{"compound": "RbIrH2Cl8", "space_group": "P-1", "method": "r²SCAN+rVV10", "distance between the nearest hydrogen and chlorine atoms [Å]": 1.32, "distance between the nearest iridium and chlorine atoms [Å]": 2.26, "distance between the nearest rubidium and chlorine atoms [Å]": 3.45}
{"compound": "Ba2Pd12Sn7", "space_group": "P-3", "method": "DFT-r2SCAN", "ħω_p [eV]": 2.88, "square root of the mean-square Fermi velocity [×10⁵ m/s]": 3.62, "figure of merit ρ0λ [×10⁻¹⁶ Ω m²]": 23.3, "lowest free-carrier plasma energy [eV]": 2.58, "plasma frequency along the direction where it is highest [eV]": 3.40, "ρλ along the most favorable axis [×10⁻¹⁶ Ω m²]": 17.6}
{"compound": "La3BC3", "space_group": "Cmcm", "method": "DFT-r2SCAN", "solar energy absorption of an opaque layer [%]": 63, "T_vis of a 10 nm film [%]": 37, "spectral width of the hyperbolic regime [eV]": 0.00, "mean ε2 over 800–2500 nm (interband only, no Drude term)": 7.1}
{"compound": "CaV2O(PO4)2", "space_group": "Pnma", "method": "r²SCAN+U", "energy above the convex hull [meV atom⁻¹]": 0.0, "density ρ [g/cm³]": 3.44}
{"compound": "K2NaMoO4", "space_group": "I-4", "method": "r²SCAN+U", "distance between the nearest molybdenum and oxygen atoms [Å]": 1.84, "distance between the nearest sodium and oxygen atoms [Å]": 2.27, "distance between the nearest potassium and oxygen atoms [Å]": 2.63}
{"compound": "Ca3In2Si3O12", "space_group": "Ia-3d", "method": "DFT-r2SCAN", "O quadrupolar coupling constant CQ (absolute value) [MHz]": 4.25, "highest zero-field quadrupole resonance frequency of the O nuclei [MHz]": 1.22}
{"compound": "CeIrH6", "space_group": "R-3m", "method": "DFT-r2SCAN", "E_VBM − E_VBM(opposite spin) [eV]": 1.48, "energy of the other spin channel's band edge above the conduction band minimum [eV]": 0.64}
{"compound": "Zn2Fe7O12", "space_group": "I41/amd", "method": "r²SCAN+U", "mh* (ab plane) [mₑ]": 4.1}